First-principles data

Sc₄C₃ in I4̄3d, Ag incorporated on the Sc sublattice (Ag_Sc), 1/16 substitution by r²SCAN -> substitution energy 4.23 eV
MgZr₁₂Al₃ in P4/mmm, Ni incorporated on the Al sublattice (Ni_Al) (site 2 of 2), 1/6 substitution by r2SCAN+rVV10 (remark: doubtful: it includes the strain energy of another functional's geometry) -> substitution energy 1.65 eV
Ga₈P₃As₅ in Cm, N incorporated on the P sublattice (N_P) (site 3 of 3), 1/6 substitution by r²SCAN -> substitution energy 1.44 eV
Sc₄AsSb₃ in Cmmm, Se incorporated on the Sb sublattice (Se_Sb) (site 2 of 2), 1/12 substitution by SG4 (remark: doubtful: it includes the strain energy of another functional's geometry) -> substitution energy -1.67 eV